r²SCAN+rVV10 gives the reaction O-H* + BuCHCH2 → O-(BuCHCH2·H)* (BuCHCH2 = 1-hexene) on SiOCH, modeled as methylated amorphous SiO2 with 2.8 Si-CH3 and 1.4 OH per nm² (1.45 nm² of surface per supercell) (remark: one patch of a glass that a learned potential made; the slab may have a lower form) a d_TS(H–C) of the bond formed in the reaction of 1.19 angstrom, a d_TS(C–O) of the bond formed in the reaction of 2.27 angstrom, a d_TS(O–H) of the bond cleaved in the reaction of 1.57 angstrom, a lower bound on the imaginary frequency of the transition state of 895 1/cm and a zero-point energy correction to the transition-state energy relative to the separated reactants of -0.06 eV.

r²SCAN+rVV10 gives the reaction O-H* + Hf(MeCp)2Me(OMe) → O-Hf(MeCp)2(OMe)* + CH4 (first ligand exchange) on hydroxyl-covered α-Al2O3(0001) surface bearing 15.3 bridging OH groups nm⁻² (slab model with a 1.37 nm² lateral cell) a transition-state interatomic distance of the H–C bond made in the reaction of 1.45 angstrom, a transition-state interatomic distance of the Hf–O bond made in the reaction of 2.14 angstrom, a TS bond length of the O–H bond that is cleaved of 1.25 angstrom, a TS bond length of the Hf–C bond that is cleaved of 2.61 angstrom and a lower bound on the imaginary frequency of the transition state of 1368 1/cm.

r²SCAN+rVV10 predicts that the reaction NH2* → NH* + H* (decomposition of an adsorbed fragment; the group's H moves to a surface C atom that is bonded to its site) at two bonded surface atoms (Si-NH2 and bare C) on 4H-SiC(11-20) that is otherwise covered with H (slab model with a 1.07 nm² lateral cell) has a transition-state interatomic distance of the H–C bond made in the reaction of 1.36 angstrom, a TS bond length of the N–H bond that is cleaved of 1.43 angstrom and a lower bound on the imaginary frequency of the transition state of 2131 1/cm.

r²SCAN+rVV10 predicts that the reaction Me* + H* → CH4 (ligand's removal by adsorbed hydrogen; following CH4 → Me* + H*) on bare Mo(110) (1.12 nm² cell) has a transition-state interatomic distance of the H–C bond made in the reaction of 1.49 angstrom, a length of the shortest of 3 scissile H–Mo bonds in the TS geometry of 2.09 angstrom, a TS bond length r(H–Mo), longest of 3 bonds broken in the reaction of 4.87 angstrom, a length of the shortest of 3 scissile C–Mo bonds in the TS geometry of 2.48 angstrom, a TS bond length r(C–Mo), longest of 3 bonds broken in the reaction of 3.56 angstrom and a lower bound on the imaginary frequency of the transition state of 963 1/cm.

r²SCAN+rVV10 gives the reaction O-H* + RuCp2 → O-Ru(C5H5)* + CpH (RuCp2 = bis(cyclopentadienyl)ruthenium) on Cu2O(100) with 5.6 bridging OH/nm² (model of native copper oxide) (1.43 nm² of surface per supercell) a d_TS(H–C) of the bond formed in the reaction of 1.32 angstrom, a d_TS(Ru–O) of the bond formed in the reaction of 2.23 angstrom, a d_TS(O–H) of the bond cleaved in the reaction of 1.27 angstrom and a lower bound on the imaginary frequency of the transition state of 1087 1/cm.

r²SCAN+rVV10 predicts that the reaction O-H* + Ru(EtCp)2 → O-Ru(EtCp)* + EtCpH (Ru(EtCp)2 = bis(ethylcyclopentadienyl)ruthenium) on amorphous InGaZnO4 with 6.9×10¹⁴ OH/cm² (1.16 nm² of surface per supercell) (remark: one patch of a glass that a learned potential made; the slab has a lower form) has a d_TS(H–C) of the bond formed in the reaction of 1.14 angstrom, a d_TS(Ru–O) of the bond formed in the reaction of 2.88 angstrom, a d_TS(O–H) of the bond cleaved in the reaction of 1.78 angstrom, a Ru-C interatomic distance at the TS geometry (min. of 5 bonds broken in the reaction) of 2.18 angstrom, a longest ruthenium–carbon distance in the transition state among the 5 such bonds broken in the reaction of 2.38 angstrom and a lower bound on the imaginary frequency of the transition state of 240 1/cm.

r²SCAN+rVV10 gives the reaction O-H* + Hf(MeCp)2Me(OMe) → O-Hf(MeCp)2(OMe)* + CH4 (Hf(MeCp)2Me(OMe) = methoxo(methyl)bis(methylcyclopentadienyl)hafnium) on monoclinic ZrO2(-111), hydroxylated (4.5 bridging OH per nm²) (1.33 nm² of surface per supercell) (remark: other bonds change too) a d_TS(H–C) of the bond formed in the reaction of 1.49 angstrom, a d_TS(Hf–O) of the bond formed in the reaction of 2.06 angstrom, a d_TS(O–H) of the bond cleaved in the reaction of 1.15 angstrom, a d_TS(Hf–C) of the bond cleaved in the reaction of 2.64 angstrom and a lower bound on the imaginary frequency of the transition state of 994 1/cm.

r²SCAN+rVV10 predicts that the reaction N-H* + AlHMe2 → N-AlHMe* + CH4 (AlHMe2 = hydridodimethylaluminium) on amorphous Si3N4 surface with 4.3 NH2 nm⁻² and 4.3 NH nm⁻² (1.16 nm² of surface per supercell) (remark: one patch of a glass that a learned potential made; the slab has a lower form) has a d_TS(H–C) of the bond formed in the reaction of 1.40 angstrom, a d_TS(Al–N) of the bond formed in the reaction of 1.85 angstrom, a d_TS(N–H) of the bond cleaved in the reaction of 1.34 angstrom, a d_TS(Al–C) of the bond cleaved in the reaction of 2.17 angstrom and a lower bound on the imaginary frequency of the transition state of 1128 1/cm.

r²SCAN+rVV10 predicts that the reaction O-H* + AlMe2Cl → O-AlMeCl* + CH4 (first ligand exchange) on hydroxylated monoclinic-phase HfO2 (001), bridging OH site density 7.6 per nm² (slab model with a 1.06 nm² lateral cell) has a transition-state interatomic distance of the H–C bond made in the reaction of 1.48 angstrom, a transition-state interatomic distance of the Al–O bond made in the reaction of 1.86 angstrom, a TS bond length of the O–H bond that is cleaved of 1.16 angstrom, a TS bond length of the Al–C bond that is cleaved of 2.15 angstrom and a lower bound on the imaginary frequency of the transition state of 717 1/cm.

r²SCAN+rVV10 gives the reaction RuCp2 → C10H9Ru* + H* (dissociative adsorption) on clean Ru(0001) (slab model with a 1.01 nm² lateral cell) a TS bond length of the H–C bond that is cleaved of 1.48 angstrom and a lower bound on the imaginary frequency of the transition state of 776 1/cm.

r²SCAN+rVV10 gives the reaction N-H* + GaMe3 → N-GaMe2* + CH4 (first ligand exchange) on GaN(10-10), with one NH2 on each top Ga and one H on each top N (0.99 nm² cell) a transition-state interatomic distance of the H–C bond made in the reaction of 1.42 angstrom, a transition-state interatomic distance of the Ga–N bond made in the reaction of 1.93 angstrom, a TS bond length of the N–H bond that is cleaved of 1.34 angstrom, a TS bond length of the Ga–C bond that is cleaved of 2.24 angstrom and a lower bound on the imaginary frequency of the transition state of 1201 1/cm.

r²SCAN+rVV10 predicts that the reaction Et* + H* → C2H6 (ligand's removal by adsorbed hydrogen; following C2H6 → Et* + H*) on clean Ir(111) (slab model with a 1.02 nm² lateral cell) has a transition-state interatomic distance of the H–C bond made in the reaction of 1.52 angstrom, a TS bond length of the H–Ir bond that is cleaved of 2.23 angstrom, a TS bond length of the C–Ir bond that is cleaved of 2.28 angstrom and a lower bound on the imaginary frequency of the transition state of 899 1/cm.

r²SCAN+rVV10 predicts that the reaction Ge-H* + AlMe3 → Ge-AlMe2* + CH4 (ligand exchange on a hydrogen-ended surface) on H-passivated Ge(100)-(2×1), each dimer atom bonded to one H (slab model with a 1.28 nm² lateral cell) has a transition-state interatomic distance of the H–C bond made in the reaction of 1.57 angstrom, a transition-state interatomic distance of the Al–Ge bond made in the reaction of 2.73 angstrom, a TS bond length of the Ge–H bond that is cleaved of 1.86 angstrom, a TS bond length of the Al–C bond that is cleaved of 2.10 angstrom and a lower bound on the imaginary frequency of the transition state of 997 1/cm.

r²SCAN+rVV10 predicts that the reaction O-H* + GaMe3 → O-GaMe2* + CH4 (first ligand exchange) on Si(100)-(2×1), OH + H on every dimer, non-alternating (all OH on the same side of the dimer row) (slab model with a 1.18 nm² lateral cell) has a transition-state interatomic distance of the H–C bond made in the reaction of 1.46 angstrom, a transition-state interatomic distance of the Ga–O bond made in the reaction of 2.07 angstrom, a TS bond length of the O–H bond that is cleaved of 1.19 angstrom, a TS bond length of the Ga–C bond that is cleaved of 2.16 angstrom and a lower bound on the imaginary frequency of the transition state of 1158 1/cm.

r²SCAN+rVV10 gives the reaction O-H* + InMe3 → O-InMe2* + CH4 (first ligand exchange) on wurtzite-phase ZnO(0001) ALD starting surface with 5.6 bridging hydroxyls (OH) per nm² (slab model with a 1.08 nm² lateral cell) (remark: the polar slab has an unscreened field) a transition-state interatomic distance of the H–C bond made in the reaction of 1.63 angstrom, a transition-state interatomic distance of the In–O bond made in the reaction of 2.28 angstrom, a TS bond length of the O–H bond that is cleaved of 1.07 angstrom, a TS bond length of the In–C bond that is cleaved of 2.60 angstrom and a lower bound on the imaginary frequency of the transition state of 258 1/cm.